Computed values

amorphous In-Ga-Zn oxide (In:Ga:Zn = 1:1:4), Ga atom (bonded to 4 O; 2.78 Å from the defect) at an O vacancy holding two H (charge +2; as one H on metal and a hydroxyl; the missing O was bonded to 2 In and 2 Zn; nearest metals In at 1.9 Å, Zn at 2.1 Å, Zn at 2.2 Å, Ga at 3.1 Å and In at 3.2 Å) by LAK on r2SCAN geometries (remark: such values missed their lab check; a learned potential made the glass) => ⁷¹Ga QCC (C_Q) -27.6 MHz
AbA–BcB–AbA–CaC–AbA–BcB-stacked 6-layer WS2 slab, stacking sequence read from the bottom up, capital letters denote anions by HSE06 on r2SCAN+rVV10 geometries (remark: not checked against measurements) => valence band maximum at the Γ point with respect to the top-surface vacuum level -5.553 eV, share of the VBM partial charge density in layer 1 from the bottom 6 %, share of the VBM partial charge density in layer 2 from the bottom 27 %, share of the VBM partial charge density in layer 3 from the bottom 31 %, share of the VBM partial charge density in layer 4 from the bottom 21 %, share of the VBM partial charge density in layer 5 from the bottom 12 %
monoclinic HfO2 (space group P2_1/c), complex formed by Sn on the Hf site and C on the O site, charge +1, spin 1/2, on the O site with 3 Hf at a mean 2.08 Å, about C1 symmetry, nucleus: Sn with 5 O at 2.06 to 2.19 Å and 1 C at 2.14 Å, part of the defect, 2.14 Å from the atom with the most spin by DFT-HSE06 (remark: this charge is never the stable one; the isotropic part lacks core polarization) => smallest-magnitude principal value of the ¹¹⁹Sn hyperfine tensor 724 MHz, ¹¹⁹Sn hyperfine A-tensor eigenvalue with the second-largest absolute value 734 MHz, largest-magnitude principal value of the ¹¹⁹Sn hyperfine tensor 758 MHz
SiF3-CH2F cluster (modelling a low-k film, as deposited or after a plasma) undergoing Si-C bond cleavage by HF in water, with 3 extra explicit water molecules and 1 M etchant, via an associative route by ωB97M-V/SMD//B3LYP-D4 (remark: this method missed its lab check; the change with temperature is unreliable) => overall free-energy barrier ΔG‡ (80 °C, largest climb from the reactants or any earlier minimum, even an off-pathway one) 129.4 kJ/mol, base-10 logarithm of the per-bond Eyring rate in s⁻¹ at 80 °C and an etchant concentration of 1 mol L⁻¹ -6.3
OH-terminated m-ZrO2(-111) (4.5 bridging OH nm⁻²), Si atom (bonded to 2 Cl and Si, and to 2 O of the surface) of intact adsorbed Si2Cl6, θ = 0.75 nm⁻² by PBEsol ΔSCF on r2SCAN+rVV10 geometries (remark: its lab check passed, but had no case like this; partly dissociated, with a bond stretched by over 18%; a bond of the surface opens) => EB(Si 2p3/2) (adsorbate-free surface E_vac = 0, calibrated to one experimental line) 106.80 eV
amorphous ternary oxide containing indium and zinc in a mole ratio of 2 to 1, In atom (with a share of the trapped electrons; neighbours O at 2.20, 2.23, 2.25 and 2.28 Å; nearest metal Zn at 2.56 Å; 2.7 Å from the defect) at interstitial H (charge -1; as a hydroxyl; nearest metals Zn at 2.5 Å, Zn at 2.7 Å, In at 2.7 Å, In at 3.0 Å and In at 3.0 Å) by HSE06 ΔSCF on r2SCAN geometries (remark: not checked against measurements; a learned potential made the glass; the structure isn't a minimum in HSE06; it may ionize in a larger cell; metals trap two of the electrons, and in HSE06 such forms are almost never as stable as charge +1; includes a lasting rearrangement of the glass; without the cell's charged background, about 0.2 eV higher per unit of positive charge) => In 3d core-level shift (CLS) from the mean In binding energy in the pristine film -0.43 eV
2nd intermediate of water cleaving the Si–O bond of SiF3–OSi(OH)3 (cluster model, SiO2) in aqueous solution, 4 further explicit waters, in pure water, associative path; at this point: adduct by B3LYP-D4/C-PCM => length of the Si–O bond to the leaving group 1.644 Å
(001)Si/SiO2 structure, Si atom (bonded to 1 H at 1.51 Å and 3 Si at 2.32 to 2.35 Å; bonded to the added H; 2.2 Å into the Si from the interface) at In on Si's site with added H (charge 0; 3.2 Å into the Si from the interface) in a stack by HSE06 ΔSCF (remark: atoms' shifts narrowly missed their lab check; one small model of the interface; the frozen core made Si's shifts 12% too large in test molecules) => Si 2p binding energy shift with respect to the same atom without the defect 0.38 eV